Calculated properties

Task: estimate the r2SCAN meta-GGA result for WZ InP.
Answer: bulk modulus B0 69 GPa
In experiments on InP (F-43m), the bulk modulus is 72.5 GPa.

Task: estimate the PET-OMat-S (machine-learned potential) result for NiAs2O6 in P-31m, no. 162.
Answer: bulk modulus B0 144 GPa

Q: What does MACE-MPA-0 (machine-learned potential) give for ScYAl2O6 in P4/mmm?
A: The bulk modulus B0 is 203 GPa.

Q: What does DFT (PBE) give for Fe2GaAl in P4/mmm?
A: The bulk modulus B0 is 177 GPa.

Q: What does DFT (PBE) give for Pb2Mo in P6_222, no. 180?
A: The bulk modulus B0 is 90 GPa.

Q: What does SevenNet-0 (machine-learned potential) give for PbSi7C8 in P3m1?
A: The bulk modulus B0 is 177 GPa.

Task: estimate the GFN1-xTB (tight binding) result for SnSi13 in R3 (on the lattice of GeSi13).
Answer: bulk modulus B0 93 GPa

Q: What does MACE-MPA-0+D3(BJ) (machine-learned potential) give for Sn2GeSiO8 in Cmmm, no. 65?
A: The bulk modulus B0 is 218 GPa.